Calculated properties

HSE06 on r²SCAN geometries run on non-crystalline InGaZnO₄ formed by cooling at 270 kelvin per picosecond, O atom (bonded to 1 In, 1 Ga and 1 Zn at 1.80 to 2.11 Å), defect-free, quenched sample 7 (remark: such values missed their lab check; a learned potential made the glass) finished: ¹⁷O quadrupole coupling constant (C_Q) = 3.87 MHz
rev-vdW-DF2//r²SCAN+rVV10 run on bare Cu(111), reaction [C11H19O2]* + Hf(NMe2)4 → NMe2* + [C11H19O2]Hf(NMe2)3* (Hf(NMe2)4 = tetrakis(dimethylamido)hafnium) at a full inhibitor layer of 2,2,6,6-tetramethyl-3,5-heptanedione (enol) (bound by Hthd → C11H19O2* + ½ H2; 1.3 per nm²), 1.48 nm² cell (remark: not checked against measurements; an unconfirmed saddle) finished: TS energy relative to separated reactants = -1.18 eV
RPBE//r²SCAN+rVV10 run on α-cristobalite SiO₂(101) surface with a single-silanol density of 4.9 nm⁻², reaction O-GaEt2* + NH3 → O-GaEt(NH2)* + C2H6 (co-reactant's ligand exchange; following O-H* + GaEt3 → O-GaEt2* + C2H6; the grafted Ga is bonded to one O and one OH of the surface), 1.63 nm² cell (remark: r2SCAN+rVV10 missed its lab check on barriers) finished: activation barrier relative to the adsorbed state = 1.34 eV, transition state energy with respect to the isolated reactants = 0.61 eV, reverse activation barrier measured from the adsorbed final state = 1.14 eV
PBE0-D3(BJ)/SMD//B3LYP-D4 run on aqueous cleavage of the Si-O bond of Si(C3H7)(OH)2-OSiH3 (a cluster model of a low-k film or a silane's monolayer) by water, 3 further explicit waters, in pure water, associative path (remark: this method missed its lab check) finished: effective activation Gibbs energy at 25 °C (maximum rise above the lowest preceding minimum, reactants included) = 109.9 kJ mol⁻¹, lg(k/s⁻¹) per bond from Eyring theory in pure H2O at 25 °C = -6.5
PBE0-D3(BJ) on r²SCAN+rVV10 geometries run on phosphosilicate glass (P/Si molar ratio 0.125, simulated as Si₃₂P₄O₇₄), reaction Si-O + HF → Si-F + H-O of one molecule with one Si-O bond, at one 1.63 Å bond picked for a low transition state, with the attacked Si bonded to 4 O, and the leaving O to 2 Si at an angle of 127° to the bond (remark: barely checked against measurements; the glass is a bond-switching model; probably about 0.2 eV too low, to judge by coupled cluster on molecules) finished: E(TS) − E(free molecule) − E(empty glass) = 0.56 eV, ΔE‡ relative to the molecule's lowest minimum beside the bond = 0.96 eV
PBE0-D3(BJ)//ωB97X-D3(BJ) run on gas-phase dissociation Co(C2Me2)(CO)(NO) → Co(C2Me2)(CO) + NO, C2Me2: 2-butyne (remark: not checked against measurements) finished: BDE at 0 K = 2.11 eV
PBE0-D3(BJ)//ωB97X-D3(BJ) run on gas-phase dissociative electron attachment e⁻ + InMe2(OH) → InMe(OH) + CH3⁻ (remark: not checked against measurements) finished: minimum energy thermochemically required for the reaction at 0 K = 2.60 eV
DFT-r2SCAN run on Ca-doped polar orthorhombic ZrO₂ (Pca2₁) with Ca on 6.25% of cation sites and charge-compensating vacancies on 3.12% of O sites, stress-free, one quasi-random Zr30Ca2O62 cell, single domain, axis 1 the long one and 3 along the polarization as counted from fluorite (remark: not checked against measurements; the polar phase is strongly distorted) finished: piezoelectric tensor component e33 = 0.23 C/m2, piezoelectric tensor component e31 = 1.09 C/m2, piezoelectric tensor component e32 = -1.22 C/m2, piezoelectric tensor component e15 = 0.16 C/m2, piezoelectric tensor component e24 = 0.89 C/m2